compound & case & method & remark & quadrupole coupling C_Q of ¹⁷O [MHz] \\
\hline
amorphous multicomponent oxide with In, Ga and Zn cations in a mole ratio of 5:1:3 & O atom (bonded to 4 In at 2.07 to 2.47 Å), defect-free quenched configuration #6 & LAK on r2SCAN geometries & such values missed their lab check; a learned potential made the glass & -3.29 \\